PET-MAD-S 1.6 (machine-learned potential) gives Be3Hg2SSe4 (R3m, No. 160) a C44 of 17.09 GPa, a Poisson's ratio νH in the Hill approximation of 0.320, a polycrystalline longitudinal elastic wave velocity vl of 3.928 km/s, a transverse acoustic velocity vT in polycrystalline form of 2.019 km/s and a Debye characteristic temperature from elastic data of 243.7 K.